Crystal	Symmetry	Case	Functional	Remark	Surface energy γ [J m-2]
LiNbIrAl	F-43m, cubic	(110) facet, 10.8 Å thick film	rev-vdW-DF2	doubtful: it includes the strain energy of another functional's geometry	2.4
SrPtCuAs<sub>2</sub>	P4/nmm, tetragonal	(100) facet, 8.7 Å thick film	r2SCAN+SOC	doubtful: it includes the strain energy of another functional's geometry	0.8
HfWO<sub>4</sub>	I4<sub>1</sub>md, tetragonal	(110) facet, 9.6 Å thick film	GGA-PBEsol	-	1.3
BaNbRhAs<sub>2</sub>	I-4m2, tetragonal	(100) facet, 10.2 Å thick film	r²SCAN	-	1.2
Ag<sub>2</sub>SbS<sub>3</sub>	Imm2, orthorhombic	(100) facet, 9.2 Å thick film	PET-MAD-S 1.6 (machine-learned potential)	doubtful: the cells may differ in a second way, such as a distortion that only some of them made, so their differences needn't come from the stated change	0.2
Ru<sub>2</sub>Co<sub>3</sub>Ni<sub>2</sub>	R3m, rhombohedral	(11-20) facet, 6.4 Å thick film	PET-OMat-S (machine-learned potential)	-	2.4
Ba2ScO4	I4/mmm	(001) surface, 13.2 Å film	GGA-PBEsol	-	0.5
Fe2PdNi	I4/mmm	(100) surface, 3.6 Å film	MACE-MPA-0 (machine-learned potential)	-	1.7
TaNiAl<sub>2</sub>	P4/mmm, tetragonal	(110) facet, 10.0 Å thick film	HSE	doubtful: it includes the strain energy of another functional's geometry	2.1
Fe<sub>2</sub>Al<sub>3</sub>	I4/mmm, tetragonal	(001) facet, 14.2 Å thick film	LDA	doubtful: it includes the strain energy of another functional's geometry	1.3
Hf<sub>3</sub>TaFe<sub>4</sub>	P4/mmm, tetragonal	(110) facet, 4.3 Å thick film	PET-OMat-S (machine-learned potential)	-	2.0
Zr<sub>2</sub>InAl	I-4m2, tetragonal	(100) facet, 6.2 Å thick film	LDA	doubtful: it includes the strain energy of another functional's geometry	1.8
CoCu	R-3m, rhombohedral	(10-11) facet, 8.5 Å thick film	EAM (force field)	-	1.9
Mg<sub>2</sub>Zn<sub>3</sub>Al<sub>2</sub>	C2/m, monoclinic	(100) facet, 9.1 Å thick film	r²SCAN	-	0.7
Al<sub>2</sub>PAs	P-6m2, hexagonal	(11-20) facet, 9.1 Å thick film	PET-OMAD-S (machine-learned potential)	-	0.5
Ca<sub>2</sub>AgIn	Pmma, orthorhombic	(001) facet, 10.5 Å thick film	r²SCAN	doubtful: it includes the strain energy of another functional's geometry	0.7